First-principles data

## bare Ru(0001) surface, reaction [C6H12BO2]* + Ru(tmm)(CO)3 → [C6H12BO2]Ru(tmm)(CO)2* + CO (Ru(tmm)(CO)3 = tricarbonyl(trimethylenemethane)ruthenium) at a full inhibitor layer of pinacolborane (bound by HBpin → BC6H12O2* + ½ H2; 2.5 per nm²), 1.57 nm² supercell, gas pressure 10 Pa
transition-state theory on optB88-vdW//r2SCAN+rVV10 results
remark: not checked against measurements; a structure isn't fully relaxed; from a constrained structure, not a true saddle; the final products' energy is unknown; with estimated vibrations
log10 of the net rate per site in s⁻¹, ignoring competing reactions (150 °C): -33.7
log10 of the net rate per site in s⁻¹, ignoring competing reactions (250 °C): -27.5
log10 of the net rate per site in s⁻¹, ignoring competing reactions (350 °C): -23.3

## hydroxylated monoclinic HfO2(-111), with 2.3 terminal OH and 2.3 bridging OH per nm², reaction MoF6 → MoF5* + F*, 1.31 nm² cell
optB88-vdW//r2SCAN+rVV10 results
remark: not checked against measurements; other bonds change too
reaction energy (from the separated reactants to the adsorbed products): -2.05 eV

## a-Si3N4 with 4.3 NH2/nm² and 4.3 NH/nm², reaction [C8H17O3P]H* + HfCl4 → [C8H17O3P]HfCl3* + HCl at a full inhibitor layer of octylphosphonic acid (bound by OctPO3H2 + NH2* → PC8H18O3* + NH3; 4.3 per nm²), slab cell with a surface area of 1.16 nm²
rev-vdW-DF2//r2SCAN+rVV10 results
remark: not checked against measurements; a chelated product may be lower; its edge-sharing tetrahedra may be unusually reactive; one patch of a glass that a learned potential made; the slab has a lower form
reaction energy (from the separated reactants to the separated products): 0.93 eV

## bare Cu(111), reaction [C8H20NSi]* + Ru(EtCp)2 → EtCp* + [C8H20NSi]Ru(EtCp)* (Ru(EtCp)2 = bis(ethylcyclopentadienyl)ruthenium) at a full inhibitor layer of butyl(dimethylamino)dimethylsilane (bound by SiMe2(nBu)(NMe2) → SiC8H20N* + ½ H2; 1.3 per nm²), less one molecule per cell,, 1.48 nm² cell, gas at 10 Pa
transition-state theory on optB88-vdW//r2SCAN+rVV10 results
remark: not checked against measurements; from a constrained structure, not a true saddle; with estimated vibrations
log10 of the rate constant of the reaction from the adsorbed state in s⁻¹ (250 °C): -28.9

## amorphous Al2O3 with 7.2 OH per nm², reaction C8H11O3Si* + H* → C8H12O3Si at a full inhibitor layer of trimethoxy(phenyl)silane (bound by SiPh(OMe)3 + H* → SiC8H11O2* + CH4O; 1.8 per nm²), 1.11 nm² cell
transition-state theory on ωB97M-V//r2SCAN+rVV10 results
remark: r2SCAN+rVV10 missed its lab check on layers' densities and losses; one patch of a glass that a learned potential made; the slab has a lower form
log10 of the net rate per site in s⁻¹, ignoring competing reactions (150 °C): -3.1
log10 of the net rate per site in s⁻¹, ignoring competing reactions (250 °C): 1.5
log10 of the net rate per site in s⁻¹, ignoring competing reactions (350 °C): 4.5
log10 of the net rate per site in s⁻¹, ignoring competing reactions (450 °C): 6.7

## bare W(110), HfI4 adsorbed on a full inhibitor layer of butanethiol (bound by BuSH → C4H9S* + ½ H2; 6.1 per nm²), less one molecule per cell,, 1.48 nm² cell
transition-state theory on optB88-vdW//r2SCAN+rVV10 results
remark: not checked against measurements; the reference layer relaxed to a lower form; with estimated vibrations
log10 of the rate constant of molecular desorption in s⁻¹ (150 °C): 10.5
log10 of the rate constant of molecular desorption in s⁻¹ (250 °C): 11.9
log10 of the rate constant of molecular desorption in s⁻¹ (350 °C): 12.8

## wz-CoO(0001) with 5.7 bridging OH nm⁻², as a model of the native oxide on cobalt, reaction RuCpEt(CO)2 → C9H9O2Ru* + H* (by C-H scission; RuCpEt(CO)2 = dicarbonyl(cyclopentadienyl)(ethyl)ruthenium), 1.40 nm² supercell, gas pressure 10 Pa
transition-state theory on optB88-vdW//r2SCAN+rVV10 results
remark: r2SCAN+rVV10 missed its lab check on sticking probabilities; a lower path may exist; this method nearly closes the oxide's gap; with estimated vibrations
log10 of the rate constant of the reaction from the adsorbed state in s⁻¹ (250 °C): 0.6

## TiN(100) (clean surface), inhibitor layer of benzoic acid (bound by PhCOOH → C7H5O2* + ½ H2), slab cell with a surface area of 1.78 nm²
optB88-vdW//r2SCAN+rVV10 results
remark: r2SCAN+rVV10 missed its lab check on layers' densities and losses; its electronic state is in doubt
saturation coverage (until sites run out or further molecules gain over 1.8 eV less than the first): 5.6 molecules per nm²